Q: What does r2SCAN give for hexagonal K6ZnSe4 (P6_3mc) (+0.75% (0001) biaxial strain)?
A: The reciprocal of the direction-averaged inverse hole effective mass is 1.118 m_e, the total energy per atom referenced to zero strain is 0.404 meV per atom and the average in-plane stress (tensile positive) is 0.300 GPa.

Task: estimate the PBEsol result for 15R-SiC (+2.4% (0001) biaxial strain).
Answer: reciprocal of the direction-averaged inverse hole effective mass 0.517 m_e, total energy per atom referenced to zero strain 20.93 meV per atom and average in-plane stress (tensile positive) 12.95 GPa
When unstrained SiC (4H, P63mc) is measured, the hole mass is 1 m_e (300 K).

Task: estimate the PBEsol result for Al3P2As (P3m1).
Answer: reciprocal of the direction-averaged inverse hole effective mass 0.307 m_e, VRH shear modulus G 43.61 GPa, polycrystalline Young's modulus (Hill) 111.1 GPa, c11 148.6 GPa and c12 52.98 GPa

Task: estimate the PBE result for trigonal CdZn5S6 (P3m1) (+1% (0001) biaxial strain).
Answer: reciprocal of the direction-averaged inverse hole effective mass 0.557 m_e, total energy per atom referenced to zero strain 1.412 meV per atom and average in-plane stress (tensile positive) 1.250 GPa

Task: estimate the LDA result for W3MoS8 (Pmm2).
Answer: reciprocal of the direction-averaged inverse hole effective mass 0.633 m_e

Q: What does PBEsol+D3(BJ) give for Zn2SnGeO6 (R3) (+1.5% uniaxial strain along [0001]) (remark: doubtful)?
A: The reciprocal of the direction-averaged inverse hole effective mass is 2.246 m_e.

Task: estimate the PBE result for Li2CdGeSe4 (I-42m) (remark: doubtful).
Answer: reciprocal of the direction-averaged inverse hole effective mass 0.449 m_e

Q: What does PBEsol give for monoclinic Al4N3F3 (C2) (-2% (001) biaxial strain)?
A: The reciprocal of the direction-averaged inverse hole effective mass is 1.736 m_e.

Q: What does RPBE give for CdZn2S3 (P3m1)?
A: The reciprocal of the direction-averaged inverse hole effective mass is 0.529 m_e.

Q: What does PBE+D3 give for trigonal ordered In0.25Ga0.75Se (P3m1)?
A: The reciprocal of the direction-averaged inverse hole effective mass is 0.165 m_e.

Q: What does BLYP give for monoclinic Pb3SnTi2O9 (Cm) (+1% strain along [010], no Poisson relaxation)?
A: The reciprocal of the direction-averaged inverse hole effective mass is 0.644 m_e.

Q: What does PBE give for GdFeO3-type BaZrS3 (+3% (010) biaxial strain)?
A: The reciprocal of the direction-averaged inverse hole effective mass is 0.368 m_e.